DFT results

Compound & Case & Functional & Remark & Result \\
\hline
amorphous gallium-zinc oxide (1:1 Ga:Zn) & O atom (neighbours Ga at 1.82 Å (which has 4 O), Zn at 1.88 Å (4 O), Zn at 1.93 Å (4 O); 2.53 Å from the defect) at an O vacancy holding two H (charge +1; as two H on metals; the missing O was bonded to 2 Ga and 1 Zn; nearest metals Ga at 2.0 Å, Zn at 2.0 Å, Ga at 2.4 Å, Zn at 3.1 Å and Ga at 3.2 Å) & LAK on r2SCAN geometries & a learned potential made the glass; the structure isn't a minimum in HSE06; this form is never the stable one in HSE06 & net s spin on the atom (in its PAW sphere) 0.003 electrons; net p spin on the atom (in its PAW sphere) 0.068 electrons \\
ZrCl$_4$ on amorphous SiO$_2$ with 4.1 Si-CH$_3$ groups/nm² & coverage 0.69 per nm², reacted: split into ZrCl3 (on O) and Cl (on Si), 1 Zr-Cl bond opened & r2SCAN+rVV10 & not checked against measurements; one small patch, and a learned potential made the glass; other products may be lower & reactive adsorption energy from the gas (negative if exothermic) -1.30 eV \\